According to RPBE ΔSCF on r2SCAN+rVV10 geometries, a surface Pd atom (bonded to H and 9 Pd; level with the adsorbate-free surface's top heavy atom; one of 6 alike) beside reacted trisilylamine (split into H6NSi3 (on Pd) and 3 × H (on Pd)) on clean Pd(111) (θ = 0.95 nm⁻²) (remark: its lab check passed, but had no case like this; other products may be lower) has a binding energy of the Pd 3d5/2 photoemission line (zero at the Fermi level, calibrated using one measured line) of 335.05 eV and a Pd 3d5/2 BE shift from the substrate signal of -0.04 eV.